r2SCAN+SOC run on WV4Al (space group F-43m) finished: formation energy = 0.02 eV/atom
LDA run on Po3As2 (space group R-3m) finished: calculated electronic band gap = 0.00 eV
HSE06 run on BaSrFeRuO6 (space group F-43m), 1/1 SL (remark: not the ground state) finished: calculated electronic band gap = 1.48 eV
r2SCAN+D3(BJ) run on TaNbS (space group P21/m), 2/2 SL finished: average bond length from Ta to its 4 closest atoms = 2.646 Å, average bond length from Nb to its 4 closest atoms = 2.652 Å
PBEsol run on ZrTa2N (space group P4/nmm) finished: V/N = 15.1 Å³ per atom
PBEsol+DMFT run on XA-type Fe2NiAl finished: largest lasting magnetic moment of any d shell in the paramagnetic regime = 2.304 Bohr magnetons, max. d-shell μ_inst = 2.599 Bohr magnetons
PBEsol run on MnFeW2P4 (space group P-6m2), 2/2 SL finished: DOS near EF (about ±0.4 eV) = 0.599 states/eV per atom, spin polarisation near the Fermi level = -7.42 %, highest spin magnetic moment among all atomic sites = 1.641 Bohr magnetons
r2SCAN run on La2PdPtGa2N2 (space group P21/m), 2 + 2 superlattice finished: DOS near EF (about ±0.4 eV) = 0.317 states/eV per atom